DFT results

a (130)-oriented Th₂Zn₂In surface in Cmmm was studied in r²SCAN, where its surface energy γ equals 1.29 J/m^2. A (111̄)-oriented surface of LaSbO₄ (lanthanum orthoantimonate) in P2₁/c was studied in r2SCAN+rVV10, where its surface energy γ equals 1.05 J/m^2.